Simulation summary

Q: What does r²SCAN give for trigonal CuZn6Zr2 (No. 164)?
A: The interband ε2 at 0.5 eV is 87, the interband ε2 at 0.75 eV is 60, the interband ε2 at 1 eV is 42, the interband ε2 at 1.25 eV is 32, the interband ε2 at 1.5 eV is 19 and the interband ε2 at 2 eV is 14.

Q: What does r²SCAN give for tetragonal AgAl3Au4Y2 (No. 115)?
A: The number of 3p electrons per aluminum atom in filled states is 2.5 and the centroid of the occupied Al 3p PDOS (EF = 0) is -3.29 eV.